DFT results

r2SCAN+U predicts that orthorhombic NiPd3O6 (space group Cmmm) has a nearest neighbours (Pd–O) of 1.94 Å and a nearest neighbours (Ni–O) of 2.12 Å.

DFT (r2SCAN) gives orthorhombic Cu2InVSe4 (space group Ama2) a nearest neighbours (V–Se) of 2.28 Å, a nearest neighbours (Cu–Se) of 2.39 Å and a nearest neighbours (In–Se) of 3.05 Å.

DFT (r2SCAN) gives orthorhombic VRh2Cu (space group Pmmn) a nearest neighbours (Rh–Cu) of 2.56 Å and a nearest neighbours (V–Rh) of 2.56 Å.

DFT (r2SCAN) gives monoclinic Li6Bi2O7 (space group P2_1/c) a nearest neighbours (Li–O) of 1.95 Å and a nearest neighbours (Bi–O) of 2.15 Å.

r2SCAN+rVV10 gives monoclinic TiTeSe4 (space group C2/m) a nearest neighbours (Ti–Se) of 2.58 Å and a nearest neighbours (Te–Se) of 2.75 Å.

DFT (r2SCAN) gives Nb2MnFe3 (space group R-3m) a nearest neighbours (Fe–Fe) of 2.43 Å, a nearest neighbours (Mn–Fe) of 2.46 Å and a nearest neighbours (Nb–Mn) of 2.84 Å.

DFT (r2SCAN) predicts that Sm3Rh4Ge13 (space group Pm-3n) has a nearest neighbours (Rh–Ge) of 2.49 Å, a nearest neighbours (Ge–Ge) of 2.64 Å and a nearest neighbours (Sm–Ge) of 3.15 Å.

DFT (r2SCAN) predicts that monoclinic LiAc2RhO6 (space group C2/m) has a nearest neighbours (Rh–O) of 1.95 Å, a nearest neighbours (Li–O) of 2.05 Å and a nearest neighbours (Ac–O) of 2.55 Å.

DFT (r2SCAN) gives monoclinic Eu3ReO6 (space group P2_1/c) a nearest neighbours (Re–O) of 1.98 Å and a nearest neighbours (Eu–O) of 2.33 Å.

r2SCAN+rVV10 predicts that C18H14N4O2 (space group P-1) has a nearest neighbours (H–N) of 1.02 Å, a nearest neighbours (C–H) of 1.08 Å, a nearest neighbours (C–O) of 1.23 Å, a nearest neighbours (C–N) of 1.33 Å and a nearest neighbours (C–C) of 1.39 Å.

DFT (r2SCAN) predicts that orthorhombic Y3AlO (space group Cmcm) has a nearest neighbours (Y–O) of 2.45 Å and a nearest neighbours (Y–Al) of 3.06 Å.

r2SCAN+U gives triclinic Cr2Ti7O17 (space group P-1) a nearest neighbours (Ti–O) of 1.87 Å and a nearest neighbours (Cr–O) of 1.93 Å.

r2SCAN+U gives MnAt2O6 (space group P21) a nearest neighbours (At–O) of 1.96 Å and a nearest neighbours (Mn–O) of 2.12 Å.

r2SCAN+rVV10 gives Rb2Ca2BiAs (space group P4mm) a nearest neighbours (Ca–As) of 2.98 Å, a nearest neighbours (Ca–Bi) of 3.18 Å, a nearest neighbours (Rb–Bi) of 3.60 Å and a nearest neighbours (Rb–As) of 3.65 Å.

DFT (r2SCAN) predicts that ScMg2SnC (space group P4/mmm) has a nearest neighbours (Mg–C) of 2.21 Å, a nearest neighbours (Sc–C) of 2.27 Å and a nearest neighbours (Sc–Sn) of 3.13 Å.

r2SCAN+rVV10 predicts that InPo (space group P63/mmc) has a nearest neighbours (In–In) of 2.78 Å and a nearest neighbours (In–Po) of 2.93 Å.